Simulation summary

Within PBEsol on HSE06 geometries, a nitrogen-on-oxygen substitution neighboring an yttrium-on-hafnium substitution (N(O)–Y(Hf)) in HfSiO4 (#141) (charge 0, spin 1, about Cs symmetry, nucleus: Hf with 7 O at 2.04 to 2.30 Å and 1 N at 2.23 Å, 2.23 Å from the atom with the most spin) (remark: the isotropic part lacks core polarization) is found to have an isotropic ¹⁷⁷Hf hyperfine coupling a of -14.2 MHz and an axial ¹⁷⁷Hf hyperfine coupling b (A∥ = a + 2b) of -0.53 MHz.
Within DD-PBE0 on HSE06 geometries, a fluorine-on-oxygen substitution neighboring fluorine at an interstitial site (F(O)–F(i)) in m-ZrO2 (charge +1, spin 1/2, on the O site with 3 Zr at a mean 2.09 Å, about C1 symmetry, nucleus: Zr with 7 O at 2.05 to 2.27 Å, 3.53 Å from the atom with the most spin) is found to have a quadrupole coupling eQVzz/h of ⁹¹Zr of -19.6 MHz and a net spin on the atom (in its Voronoi cell) of -0.001 electrons.
Within r2SCAN+rVV10, the band of the Ga-O stretch of OH bonded to Ga (2 modes per cell) at the reacting site after the step O-HfCl3* + H2O → O-HfCl2(OH)* + HCl (earlier: HfCl4 binds at O-H and loses Cl as HCl) on a-InGaZnO4 with 6.9 surface OH sites per nm² (supercell cross-section 1.2 nm²) (remark: one small patch, and a learned potential made the glass; other bonds also changed, which the equation doesn't show; the product may have lower forms) is found to have a mean length of the stretching bonds of 1.812 Å and a Cartesian force constant between the bond's two atoms (along the bond) of 17.3 eV/Å².
Within DFT (LDA), CaTiO3 perovskite (2 Bi_Ca + 1 Ca vacancy per 8 f.u.) (most stable configuration found, stress-free, Pm symmetry, pseudocubic setting (a ≤ b ≤ c)) (remark: not checked against measurements) is found to have a lattice constant a of 3.779 Å, a lattice constant b of 3.785 Å, a lattice constant c of 3.792 Å and a volume per formula unit of 54.23 Å³.
Within TASK on r2SCAN geometries, Se_N-doped cubic BN (F-43m) at 6.25% N-site occupancy (5.3×10^21 cm^-3) (periodic dopants in the neutral charge state, lattice vectors of the r2SCAN-relaxed undoped host, spin-orbit effects omitted) (remark: the same calculation in HSE06 missed its lab check) is found to have a calculated change in the band gap on doping (between the host-like band edges) of -0.829 eV.
Within LAK with a full core hole on r2SCAN geometries, an O atom (neighbours In at 2.04 Å (which has 6 O), Zn at 2.09 Å (5 O), In at 2.23 Å (6 O), In at 2.26 Å (7 O)) in amorphous In-Ga-Zn oxide (In:Ga:Zn = 2:1:1) (defect-free, quenched sample 8, 1 eV broadening, energy scale calibrated to ZnO's measured peak) (remark: such values missed their lab check; a learned potential made the glass) is found to have a peak energy of the O K-edge absorption (5th of 5 peaks) of 546.5 eV.
Within r2SCAN+rVV10, vacancy-compensated Eu-doped Pca2₁ HfO2, Eu on 18.8% of cation sites and vacancies on 4.69% of O sites (mechanically free, single Hf26Eu6O61 SQS, monodomain, long axis as 1, polarization as 3, sign of P taken from the fluorite reference) (remark: not checked against measurements; the polar phase is strongly distorted; a more distorted form of the stress-free polar phase is lower; functionals disagree widely) is found to have a piezoelectric constant d33 of -5.4 pm/V and a piezoelectric constant d33,f of a clamped film (along c) of -4.23 pm/V.
Within r2SCAN molecular dynamics, the recoil ejection of SiH from the surface of Si(111), with one H on each top Si atom (kick 50° from the outward normal at a random open azimuth to the group SiH as a whole, which has 3 Si-Si bonds to the surface and whose Si lies 1.50 Å below the highest atom, 1.15 nm² cell at 0 K) (remark: not checked against measurements) is found to have an outward kinetic energy left to the SiH once it has escaped (estimated after a recoil of 10.3 eV) of 0.02 eV, an outward kinetic energy left to the SiH once it has escaped (estimated after a recoil of 13.53 eV) of 1.02 eV and an outward kinetic energy left to the SiH once it has escaped (estimated after a recoil of 15.6 eV) of 1.56 eV.
Within rev-vdW-DF2, an ordered monolayer of the amine C8H19N (R-NH2 → RNH2*, R = octyl) on pristine AlN(10-10) (packing density 3.24 molecules/nm², 1 per supercell) (remark: this kind of calculation missed its lab check; such tilts were far too large; protons moved, so the layer isn't quite the equation's product) is found to have a tilt of the tails from the surface normal of 55 degrees.
Within rev-vdW-DF2, SiHCl2 on the N(CH3)2-modified NbSi2(10-12) slab (silicon termination, initial N(CH3)2 surface density 3.9 per nm²) (cell cross-section 1.53 nm^2) (remark: this method missed its lab check on clean surfaces; the surface itself rearranges; the layer rearranges into a higher form than its reference, and a lower one may exist) is found to have a formation energy (against HCl(g), SiH4(g) and H2(g)) of -1.70 eV and a change in adsorption energy from the clean surface (positive if weaker) of 0.79 eV.
The recoil ejection of HfF from the surface of monoclinic HfO2 (-111) slab, initially bare and then modified by exchanging O for 2 F (3.1 per nm²) (E_kick = 16.55 eV away from the surface along its normal, on HfF as a whole incl. bridging ligands, single run, 4 Hf-O, 2 Hf-F and 1 F-Hf anchoring bonds, Hf 1.78 Å below the topmost atom, 1.31 nm² cell, 0 K) was studied in r2SCAN molecular dynamics (remark: may be off, as the trajectory didn't conserve energy well), where its gain in potential energy (at 150.43 fs) equals 10.97 eV, its gain in potential energy (at 206.83 fs) equals 12.02 eV and its gain in potential energy (at 281.67 fs) equals 11.70 eV.
gaseous CoCl(CO) (name: carbonylchlorocobalt) was studied in binary-encounter-Bethe (BEB) theory on G0W0 levels//ωB97X-D3(BJ) (remark: not checked against measurements), where its total electron-impact ionization cross section at 10 eV equals 0.0565 Å², its total electron-impact ionization cross section at 12 eV equals 0.516 Å², its total electron-impact ionization cross section at 15 eV equals 1.61 Å², its total electron-impact ionization cross section at 20 eV equals 3.35 Å², its total electron-impact ionization cross section at 30 eV equals 6.18 Å² and its total electron-impact ionization cross section at 50 eV equals 8.86 Å².
Within HSE06 on r2SCAN geometries, an O atom (bonded to 2 Ga and 1 Zn at 1.84 to 1.94 Å) in amorphous gallium zinc oxide with an atomic Ga:Zn ratio of 1:2 (no defects, quench #4) (remark: such values missed their lab check; a learned potential made the glass) is found to have a quadrupole coupling C_Q of ¹⁷O of 5.77 MHz.
a V_N–H pair near the Al2O3/GaN(0001) heterointerface (interface 1 (Al2O3 on Ga-polar GaN(0001)), 1.5 Å into the GaN) was studied in DFT-HSE06 (remark: one site in one model; the defect moves or rebonds away from this site; includes a wider rearrangement of the stack; the passivant doesn't stay bonded at the defect; its depth differs with its charge; not checked against measurements), where its binding energy (positive if bound) relative to interstitial H 5.1 Å into the GaN (Fermi level at the VBM of GaN) equals 0.29 eV and its binding energy (positive if bound) relative to interstitial H 5.1 Å into the GaN (Fermi level at mid-gap of GaN) equals 0.55 eV.
The ligand transfer Cl* + Hacnac → acnac* + HCl (acnac = 4-iminopent-2-en-2-olate), which hands acnac to a top Mg atom (originally bonded to 5 Cl) on MgCl2 surface with (10-14) orientation (1.56 nm^2 surface supercell) was studied in RPBE//r2SCAN+rVV10 (remark: r2SCAN+rVV10 missed its lab check on barriers), where its activation barrier (from the adsorbed state) equals 1.75 eV, its transition-state energy (relative to the separated reactants) equals 1.25 eV and its reverse barrier (from the adsorbed products) equals 0.02 eV.
An O atom (bonded to 2 Ga and 1 Zn at 1.81 to 1.93 Å) in amorphous Ga-Zn oxide (Ga:Zn = 5:1) (defect-free, quenched sample 8) was studied in DFT-r2SCAN (remark: such values missed their lab check; a learned potential made the glass), where its quadrupole coupling C_Q of ¹⁷O equals 5.67 MHz and its field-gradient asymmetry η equals 0.32.